Simulation summary

NiSi (space group C2/m) by r2SCAN+SOC -> density of states within about 0.2 eV of the Fermi energy 0.300 states/eV per atom
tetragonal Cu2RuAl2 (space group #139) by GGA-PBEsol -> density of states within about 0.2 eV of the Fermi energy 0.296 states/eV per atom
rhombohedral GaHfS2 (space group #166) by r2SCAN+rVV10 -> density of states within about 0.2 eV of the Fermi energy 0.414 states/eV per atom, mean carrier speed at the Fermi energy 5.823 10⁵ m/s
Hf2Ni3Si4 (space group P-3m1) by r²SCAN -> density of states within about 0.2 eV of the Fermi energy 0.320 states/eV per atom
tetragonal Cd4SrGe3 (space group #123) by HSE -> density of states within about 0.2 eV of the Fermi energy 0.160 states/eV per atom
trigonal Sn2CuPd2Au (space group #156) by rMS-RPBEl -> density of states within about 0.2 eV of the Fermi energy 0.302 states/eV per atom
orthorhombic CuAu3 (space group #59), +0.8% (001) biaxial strain by r²SCAN -> density of states within about 0.2 eV of the Fermi energy 0.296 states/eV per atom, energy relative to the unstrained structure 1.161 meV/atom, average in-plane stress (σ_xx + σ_yy)/2 (tensile > 0) 1.166 GPa
hexagonal stannous sulfide (space group #194), under 1.5 GPa by GGA-PBEsol -> density of states within about 0.2 eV of the Fermi energy 0.220 states/eV per atom, mean carrier speed at the Fermi energy 6.978 10⁵ m/s, enthalpy difference with respect to the B1 phase 77.90 meV/atom